PBEsol predicts that Sc2Pd2Pb (space group P4/mbm) has an enthalpy of formation of -0.79 eV per atom. r2SCAN+SOC predicts that cubic Zr2C (space group Fd-3m) has an enthalpy of formation of -0.79 eV per atom. PBEsol gives Pd8Al2Sb (space group C2/m) an enthalpy of formation of -0.60 eV per atom. r²SCAN gives YZrGe (space group P4/nmm) an enthalpy of formation of -0.83 eV per atom. r²SCAN gives Na2IrO4 (space group C2/m) an enthalpy of formation of -1.26 eV per atom. r²SCAN predicts that AgBrCl (space group Cm) (remark: doubtful: it includes the strain energy of another functional's geometry) has an enthalpy of formation of -0.47 eV per atom. LDA gives SrFeN2 (space group P2_1/c) (remark: doubtful: it includes the strain energy of another functional's geometry) an enthalpy of formation of -1.08 eV per atom. HSE06 predicts that Sc6Ga2O (space group Fm-3m) has an enthalpy of formation of -0.99 eV per atom.